Relaxed structures from a DFT study of N on O's site near the interface of amorphous Al2O3 on amorphous InGa3Zn2O8

They can include metastable forms and reference structures, such as a clean host or a free molecule. Learned potentials proposed many of the starting structures, and made any amorphous part.

A periodic cell (Al104Ga60In20NO315Zn40, charge +4, net moment 1 μB), relaxed in HSE06:
540
Lattice="11 11 0 -11 11 0 0 0 25.3497" pbc="T T T"
Ga -2.544 14.919 0.138
Ga -2.649 3.925 0.216
O 7.893 9.291 0.25
O 0.239 9.924 0.232
O -3.184 9.428 0.259
Ga -5.722 16.169 0.253
O 0.313 20.94 0.269
In 2.603 14.873 0.372
In 2.436 4.009 0.524
Zn 7.555 11.283 0.717
Zn 3.602 11.596 0.68
Zn -7.389 11.784 0.679
O -5.369 7.224 0.761
Zn -3.369 11.46 0.782
Ga -1.452 9.123 0.88
Ga 5.561 16.213 0.93
Ga 3.481 18.336 0.936
Ga -1.363 20.117 0.88
O 6.177 6.784 0.951
O -1.925 16.471 1.003
O 3.669 5.609 1.1
In -0.154 6.212 1.143
O 3.711 16.477 1.095
In 0.079 17.201 1.127
O -2.134 5.5 1.174
Ga 3.153 7.416 1.198
O 5.78 14.156 1.171
O -5.123 14.375 1.193
O 1.578 18.764 1.164
O 1.343 7.76 1.25
O -1.864 13.788 1.444
Zn 0.098 13.872 1.541
O -2.022 2.886 1.608
O 2.965 13.249 1.641
Zn -0.085 2.912 1.732
O 3.245 9.956 1.674
O 0.402 11.959 1.725
O -7.986 13.395 1.671
O 0.321 1.023 1.79
Zn -9.593 9.75 1.895
Zn 1.363 9.997 1.883
O -7.811 10.383 1.928
O 9.001 10.547 2.101
O -1.987 10.573 2.115
O 6.303 11.346 2.21
O 0.762 4.594 2.28
O -1.211 7.838 2.292
O -4.478 11.741 2.346
O 0.775 15.512 2.299
O -1.014 18.84 2.259
Ga 6.003 13.09 2.61
Zn -2.478 17.464 2.606
O 4.177 7.799 2.722
O -7.062 7.917 2.717
O -5.031 5.486 2.773
Zn -2.73 6.482 2.786
Ga 5.836 7.007 2.791
Ga -4.955 13.48 2.78
O -3.799 8.079 3.142
Ga -0.747 11.46 3.135
Zn -1.931 14.571 3.141
Ga -5.397 7.263 3.212
O 7.354 7.933 3.174
Ga 10.208 11.449 3.19
Zn -2.362 3.741 3.262
Ga 3.892 9.668 3.371
In 7.314 9.953 3.438
In -3.722 10.099 3.384
Ga 2.813 12.982 3.434
Ga -8.065 13.105 3.447
Ga -7.176 9.832 3.501
O 0.339 9.926 3.61
O 0.393 20.915 3.641
O 4.6 13.544 3.847
Ga -0.358 8.192 3.878
O 7.2 13.559 3.927
Zn 4.747 15.596 3.947
O -4.913 16.521 3.885
O 0.969 17.801 3.95
Ga -0.271 19.138 3.929
Ga 1.234 4.964 4.028
O 0.861 6.855 4.04
O 2.927 11.263 3.997
O -6.302 13.338 4.028
Ga 1.18 15.877 4.049
O -1.904 16.251 4.039
O -3.645 13.954 4.077
O -1.106 12.929 4.206
O -1.072 2.002 4.264
O -2.385 5.303 4.324
Zn 2.842 18.162 4.303
O 1.766 3.088 4.407
O 5.447 9.777 4.351
O -5.58 9.988 4.388
O -7.971 11.502 4.48
O 1.699 13.925 4.529
O 3.029 16.217 4.624
O 8.714 10.83 4.773
O -2.425 10.79 4.9
O 2.87 5.43 4.977
O -7.955 8.941 5.033
Zn 4.696 5.834 5.147
O -5.835 7.194 5.077
O 3.073 8.871 5.099
Zn -9.36 10.29 5.148
Zn 1.688 10.341 5.062
Ga -2.94 12.594 5.209
Ga 8.184 12.611 5.176
In -3.445 15.766 5.338
Zn 2.19 7.211 5.437
Ga -6.335 12.106 5.502
O -1.054 8.108 5.57
Ga 5.375 13.431 5.57
O -1.086 19.086 5.555
O 5.728 15.251 5.687
O 0.406 4.736 5.764
Zn -0.38 13.867 5.814
O 0.355 15.694 5.755
Zn -0.491 3.035 5.863
Ga -6.067 8.88 5.933
Ga 4.82 8.986 5.906
O -4.526 12.075 6.088
O 6.545 12.114 6.06
In -3.39 5.02 6.154
O 5.398 7.309 6.207
In 2.367 3.787 6.337
Zn -0.687 17.271 6.317
Zn -0.491 6.356 6.394
In 2.345 14.849 6.409
O -2.413 2.938 6.511
O -2.34 13.847 6.488
Zn 4.568 17.033 6.528
In -2.121 9.546 6.58
In 9.23 9.818 6.56
O 0.606 10.422 6.599
O -7.209 13.305 6.733
O 3.907 13.38 6.717
O -5.688 15.596 6.665
O 0.482 21.229 6.68
O 7.233 9.328 6.87
O -6.459 10.61 6.851
O -4.153 9.097 6.98
O -2.626 16.864 6.97
Zn 7.079 7.398 7.191
O 4.635 10.219 7.249
O 1.297 7.234 7.262
O 0.832 2.477 7.36
O -2.001 5.822 7.397
O 0.908 13.487 7.399
Ga 6.407 10.848 7.495
O -6.7 8.134 7.603
Ga -4.622 10.836 7.59
O 3.223 16.235 7.632
O 3.423 5.163 7.716
O -4.868 5.938 7.703
Ga 0.706 8.919 7.701
Zn -9.652 11.611 7.721
Zn 1.6 11.665 7.659
O 0.626 17.91 7.698
N 4.759 4.956 7.777
Ga 0.656 19.685 7.843
O 8.641 11.35 8.033
O -2.558 11.152 8.086
O -1.033 8.933 8.37
Ga -6.729 12.884 8.428
Ga 4.373 12.961 8.441
In -3.041 13.34 8.441
Ga -7.223 9.77 8.458
In 7.985 13.34 8.525
O -1.038 20.113 8.588
Zn 2.634 6.845 8.712
O 6.08 12.31 8.681
O -4.977 12.367 8.713
In -4.931 7.796 8.781
O -8.994 9.342 8.818
O -7.974 11.61 8.816
Zn 2.159 17.292 8.799
O 1.879 9.57 8.899
O 3.129 11.723 8.904
O 4.124 7.959 8.976
Ga 3.831 9.796 8.956
Zn -2.444 16.314 8.956
Ga 0.271 2.715 9.132
Ga 0.269 13.813 9.127
Ga 5.479 15.861 9.124
Zn -2.258 5.217 9.194
O -3.905 15.077 9.21
O -3.461 18.43 9.182
O -3.881 4.066 9.31
O -5.469 9.874 9.335
O -1.414 14.425 9.361
O -1.377 3.305 9.527
O 0.165 0.808 9.551
O 0.066 11.953 9.625
O 4.317 14.414 9.561
Ga -5.586 15.489 9.564
Ga 9.491 10.904 9.7
Ga -1.555 10.985 9.733
O 5.567 9.969 9.849
O -6.761 14.085 9.838
O 1.469 3.912 9.855
O -3.281 7.359 9.946
Ga -1.581 8.001 9.875
O 1.439 15.076 9.851
Ga -1.841 19.033 9.87
O -6.16 6.347 10.037
O -0.899 6.343 10.191
In 5.779 7.921 10.215
Zn -9.177 10.885 10.284
Zn 1.735 11.1 10.286
O -1.432 17.328 10.443
Zn -4.822 11.393 10.522
O -2.854 12.14 10.499
O 8.231 12.107 10.532
O 4.993 5.879 10.606
O 1.706 17.851 10.633
Zn 6.341 11.505 10.67
O 2.083 6.786 10.787
Ga 2.938 14.453 10.816
Ga 2.757 3.128 10.934
O -1.265 9.543 10.942
O 9.46 9.48 11.057
In 0.475 5.305 11.234
O 2.944 9.852 11.218
In 0.31 16.409 11.225
O -8.085 9.671 11.27
O 2.323 12.79 11.418
O -8.775 12.498 11.486
In -1.865 2.597 11.734
Ga 3.6 6.081 11.727
In -1.906 13.581 11.712
Zn -3.184 6.354 11.767
Ga 4.49 17.355 11.845
Ga 2.161 8.4 11.948
Ga 2.111 19.177 11.884
O 3.591 15.661 12.045
O -0.057 3.498 12.137
O 6.479 7.512 12.071
O -5.773 11.934 12.097
O 5.263 12.189 12.122
O -0.115 14.536 12.086
Zn -2.936 17.293 12.1
O 3.127 4.384 12.229
O -2.738 4.526 12.174
O -2.856 15.408 12.212
Zn 3.627 11.274 12.413
O -4.904 6.96 12.465
Zn -7.387 10.97 12.524
O -0.766 0.956 12.84
Ga -1.165 9.179 12.834
O -0.745 12.021 12.795
Ga 1.018 12.526 12.772
Ga 1.012 1.348 12.905
O 3.502 7.474 12.928
O -2.496 7.908 12.926
Ga -1.125 20.169 12.912
O 0.607 8.351 12.979
O 3.459 18.443 12.953
O 0.595 19.331 13.012
O 0.57 5.652 13.294
O 0.443 16.672 13.308
O -2.314 18.784 13.278
O 1.966 11.039 13.438
Ga -4.85 12.727 13.447
Ga 6.197 12.912 13.493
Ga -4.224 8.279 13.612
Ga 6.905 8.418 13.611
O -9.034 10.913 13.57
O -3.006 13.025 13.629
O 8.043 13.132 13.629
O -5.038 14.561 13.64
O 6.036 14.73 13.716
O -4.413 10.075 13.844
O 6.687 10.195 13.826
Zn -6.873 15.014 13.819
Zn 4.145 15.128 13.782
Al 0.18 4.035 13.923
Al -3.135 4.139 13.857
Al -3.216 14.982 13.888
Al 0.12 15.05 13.907
O 1.353 2.687 14.047
O 1.368 13.78 13.998
Al 0.689 7.065 14.28
Al 0.656 18.069 14.309
O -1.27 10.029 14.455
O 9.742 10.032 14.533
O -1.46 4.008 14.64
Ga -1.563 11.926 14.608
Ga 9.441 11.932 14.64
O -1.51 14.929 14.615
O -3.464 5.644 14.824
Al -7.252 7.495 14.829
Al 3.781 7.49 14.792
O -3.505 16.575 14.755
O 4.237 5.69 14.951
O 5.811 7.623 15.002
O 3.407 9.295 15.028
O 4.233 16.714 15.007
O -5.196 7.628 15.129
O -7.557 9.282 15.125
Al 2.047 10.477 15.093
O 2.128 6.799 15.206
Al -8.93 10.431 15.235
O -5.477 12.331 15.182
O 5.545 12.416 15.187
O 2.1 17.782 15.211
O -0.644 7.295 15.361
Al -4.498 10.833 15.407
Al 6.515 10.917 15.392
O 3.324 3.418 15.547
O 3.319 14.437 15.504
O -0.615 18.271 15.472
Al -5.097 5.813 15.641
Al -5.105 16.791 15.602
Al -2.216 17.502 15.71
Al 1.518 2.504 15.835
O 0.884 4.304 15.78
Al 2.56 5.133 15.842
Al -2.2 6.51 15.788
Al 1.515 13.5 15.79
O 0.835 15.288 15.793
Al 2.545 16.131 15.834
O -0.439 1.911 15.921
O -0.414 12.887 15.865
Al -1.003 9.008 15.975
O 0.745 9.65 16.001
O -2.898 11.36 15.963
O 8.101 11.417 15.978
O 2.354 11.944 16.008
Al -1.003 19.985 16.028
O -2.691 8.239 16.106
O -8.66 11.953 16.07
O -2.714 19.221 16.088
O 0.732 20.628 16.093
Al -6.177 13.682 16.21
Al 4.82 13.746 16.213
Al -1.173 3.553 16.415
Al -1.153 14.533 16.392
O 5.773 9.796 16.498
O -5.131 15.118 16.452
O 5.852 15.166 16.519
O -5.214 9.782 16.59
Al 6.624 8.213 16.722
Al 4.109 9.349 16.667
Al -4.339 8.215 16.788
Al -6.874 9.318 16.789
O -1.965 16.171 16.907
O -2.857 2.897 17.012
O -1.934 5.191 16.967
O -6.916 7.602 17.009
O 4.115 7.632 16.951
O -2.835 13.855 16.973
O -4.27 17.378 17.143
O -4.222 6.386 17.201
Al -3.615 15.41 17.342
Al -3.623 4.46 17.396
Al -2.937 12.205 17.523
Al 8.063 12.242 17.539
O 2.664 5.31 17.587
O -8.047 10.19 17.642
O 3.001 10.184 17.624
O 2.627 16.29 17.576
Al 1.238 9.618 17.729
O -6.613 12.946 17.704
O 4.39 12.965 17.69
O 1.644 13.564 17.734
O 1.643 2.594 17.769
Al 1.215 20.618 17.819
Al -8.237 12.023 17.934
Al 2.785 12.012 17.895
Al 2.969 6.976 18.141
O -0.696 9.13 18.066
Al 2.926 17.947 18.149
O -0.731 20.128 18.138
O -0.575 3.484 18.2
O 1.51 7.96 18.212
O -0.564 14.467 18.183
O 6.622 11.612 18.344
O 1.482 18.947 18.267
Al 1.337 4.334 18.398
O 6.931 8.538 18.443
O -4.367 11.628 18.367
Al 1.297 15.323 18.359
Al 0.024 1.822 18.547
O -4.033 8.533 18.514
O -1.5 11.823 18.479
O 9.451 11.836 18.545
Al 0.055 12.796 18.527
O 0.263 5.721 18.641
O -10.004 11.236 18.581
O 1.046 11.199 18.56
O 0.23 16.718 18.622
Al -1.433 16.052 18.94
Al -3.658 17.836 18.901
Al -1.413 5.066 18.958
Al -3.619 6.838 18.975
Al -0.115 7.439 18.959
Al -0.16 18.427 18.971
O -3.386 4.809 19.114
O -1.868 6.877 19.079
O -3.407 15.768 19.059
O -1.915 17.849 19.06
Al -5.789 12.543 19.24
Al 5.229 12.565 19.226
Al -1.408 10.254 19.33
Al -4.518 10.057 19.43
Al 6.493 10.062 19.364
Al 9.548 10.255 19.385
O -6.201 9.371 19.599
O -7.536 11.931 19.7
O 3.503 11.91 19.672
O 3.596 17.775 19.749
O 3.554 6.808 19.78
O 4.891 9.323 19.758
O 2.056 15.222 20.044
O 2.061 4.225 20.098
O 6.06 6.437 20.065
O -4.915 6.455 20.13
O 6.066 13.92 20.135
O 0.611 1.934 20.246
O -2.9 10.142 20.221
O 0.639 12.875 20.226
O -4.998 13.916 20.166
O 8.042 10.009 20.257
Al 1.171 11.117 20.454
Al -9.892 11.186 20.474
Al -4.737 15.695 20.478
Al 6.261 15.712 20.543
Al -5.988 7.852 20.586
O -8.817 9.747 20.58
O 2.3 9.699 20.647
O -5.214 11.454 20.64
O 5.815 11.472 20.641
O -1.127 4.703 20.682
O 0.311 7.511 20.679
Al 5.031 7.798 20.702
O -0.386 10.298 20.73
Al -7.128 10.452 20.693
Al 3.954 10.492 20.705
O -1.097 15.679 20.66
O 0.259 18.496 20.692
Al 3.078 16.492 20.814
O -0.453 21.377 20.789
Al 3.053 5.517 20.851
Al 1.501 13.99 21.212
Al 1.433 3.037 21.285
O 4.492 15.6 21.416
O 4.508 4.712 21.508
Al 0.119 5.84 21.524
O -4.649 8.674 21.526
Al -4.365 12.801 21.503
Al 6.669 12.833 21.477
Al 0.186 16.793 21.511
Al 1.82 19.16 21.51
Al 1.855 8.115 21.563
O -7.295 8.241 21.837
O 6.367 8.442 21.78
O 1.87 6.218 21.941
Al 7.718 9.488 21.93
Al -3.286 9.631 21.875
O -2.68 13.352 21.916
O -3.67 15.908 21.936
O 1.93 17.276 21.884
O 3.738 7.992 22.004
O 8.343 13.301 21.994
O -3.713 4.869 22.054
Al -2.024 15.151 22.081
Al -2.024 4.207 22.159
O 2.859 13.372 22.228
O 1.159 11.38 22.252
O -9.867 11.454 22.27
O 0.636 14.988 22.332
O 0.471 3.961 22.395
O -8.197 13.521 22.369
Al -0.245 10.172 22.545
O 4.073 10.819 22.535
O -6.988 10.951 22.508
Al -0.249 21.211 22.591
O -1.8 9.092 22.688
Al 4.265 14.357 22.65
Al -6.744 14.457 22.731
O -1.749 20.041 22.708
O -1.138 6.057 22.754
O -3.797 11.155 22.828
O -1.03 16.977 22.794
O 7.211 10.983 22.919
O -5.312 13.444 22.879
O 5.744 13.424 22.859
O 0.925 8.819 23.043
Al 2.635 11.756 23.037
O 0.952 19.872 23.021
Al -8.409 11.85 23.066
Al -4.334 5.794 23.444
O -5.892 6.456 23.449
Al -6.677 7.978 23.436
Al -2.415 12.412 23.422
Al -4.215 16.765 23.357
Al -1.684 7.505 23.5
Al -5.514 10.869 23.539
Al 8.512 12.292 23.466
Al -1.553 18.457 23.506
Al 4.283 7.837 23.639
Al 5.513 10.659 23.605
O -0.931 11.498 23.803
O -1.591 14.656 23.838
O 5.202 6.334 23.888
O 10.053 11.484 23.884
O -1.677 3.804 23.958
O -3.344 7.161 24.021
Al 0.164 14.962 23.984
O -3.229 18.076 23.979
Al 0.086 3.973 24.068
O -5.516 9.195 24.124
O 5.478 9.007 24.338
O 4.15 14.447 24.404
O -6.772 14.722 24.517
O -7.988 8.092 24.616
O -4.167 15.448 24.596
O 2.92 7.985 24.743
O 2.182 11.487 24.682
O -8.834 11.601 24.723
O -4.294 4.622 24.835
Al 1.09 8.421 24.797
O -3.361 12.913 24.835
Al 5.774 13.516 24.761
Al -5.101 13.608 24.784
Al 1.192 19.458 24.758
O 5.195 11.786 24.923
O -5.798 11.921 24.942
O 7.593 12.878 24.871
O 0.942 5.207 24.973
O -0.701 7.739 24.962
O 0.648 13.573 24.986
O 1.059 16.115 24.958
O -0.564 18.73 24.952
O 0.574 2.645 25.126
Al 6.777 8.028 25.112
Al -4.35 8.23 25.057
Al 0.457 11.749 25.124
Al 0.452 0.803 25.254
